Calculated properties

## KLaTi₂O₆ in No. 123, Hf incorporated on the La sublattice, site fraction 1/4
HSEsol results
remark: doubtful
net spin moment of the cell: 0.000 μB
largest spin moment on one atom: 0.000 μB

## Ge3N4 in I-43d, neutral Ge vacancy, 28-atom cell
DFT-PBEsol results
net spin moment of the cell: 4 μB

## NiAs-type magnesium sulfide, Mn incorporated on the Mg sublattice, site fraction 1/18
DFT-PBEsol results
remark: doubtful
net spin moment of the cell: 5.002 μB
largest spin moment on one atom: 4.262 μB

## Ga2Al3P3As2 in Cm, neutral Ga vacancy (next to 2 As and 2 P), 30-atom cell
PBE+D3(BJ) results
remark: doubtful: the moment doesn't fit the electron count, so bands are partly filled on this k-mesh
net spin moment of the cell: 1.37 μB
largest spin moment on one atom: 0.162 μB

## SrPbTi2O6 in Pmm2, neutral Ti vacancy, 30-atom cell
SCAN results
net spin moment of the cell: 2 μB
largest spin moment on one atom: 0.504 μB

## ordered Mg₀.₅Zn₀.₅SnO₃ in No. 146, neutral Sn vacancy (site 1 of 2), 40-site supercell
DFT-PBEsol results
net spin moment of the cell: 4 μB
largest spin moment on one atom: 0.471 μB

## SiSSe, Bi incorporated on the Se sublattice in a sheet, site fraction 1/12
DFT-PBE results
remark: doubtful
net spin moment of the cell: 0.945 μB

## HfSn3O8 in Pmmm, Ga substituting for Sn (site 2 of 3), 1 in 6
DFT-PBEsol results
remark: doubtful
net spin moment of the cell: 0.337 μB
largest spin moment on one atom: 0.043 μB

## LaAlH₆ in No. 166, neutral La vacancy, 64-site supercell
WC results
remark: doubtful: the moment doesn't fit the electron count, so bands are partly filled on this k-mesh
net spin moment of the cell: 1.497 μB
largest spin moment on one atom: 0.056 μB

## SrCaTi2O6 in I-42m, neutral Ti-on-Sr antisite, 40-atom cell
DFT-PBE results
remark: doubtful: the moment doesn't fit the electron count, so bands are partly filled on this k-mesh
net spin moment of the cell: 1.507 μB
largest spin moment on one atom: 0.984 μB

## SrZrN2 in R-3m, neutral Sr vacancy, 28-atom cell
revPBE results
remark: doubtful: the moment doesn't fit the electron count, so bands are partly filled on this k-mesh
net spin moment of the cell: 1.474 μB
largest spin moment on one atom: 0.125 μB

## ordered Hf₀.₅Zr₀.₅O₂ in No. 115, neutral Hf vacancy, 24-site supercell
r²SCAN+rVV10 results
net spin moment of the cell: 4 μB
largest spin moment on one atom: 0.658 μB

## Sc₂AlN₃ in No. 164, neutral Sc vacancy (site 3 of 3), 48-site supercell
DFT-PBE results
remark: doubtful: the moment doesn't fit the electron count, so bands are partly filled on this k-mesh
net spin moment of the cell: 1.787 μB
largest spin moment on one atom: 0.191 μB

## ordered In₀.₅Ga₀.₅As₀.₅P₀.₅ in No. 25, neutral Ga on the As site (next to 4 Ga), 24-site supercell
revPBE results
remark: doubtful
net spin moment of the cell: 0.457 μB
largest spin moment on one atom: 0.127 μB

## Al4P3As in Amm2, neutral Al-on-As antisite, 32-atom cell
hybrid DFT (HSE06) results
remark: doubtful: the moment doesn't fit the electron count, so bands are partly filled on this k-mesh
net spin moment of the cell: 1 μB
largest spin moment on one atom: 0.088 μB

## Li3GaAl2O6 in C2/m, neutral Li vacancy (site 1 of 2), 36-atom cell
DFT-PBE results
remark: doubtful: the moment doesn't fit the electron count, so bands are partly filled on this k-mesh
net spin moment of the cell: 0.822 μB
largest spin moment on one atom: 0.060 μB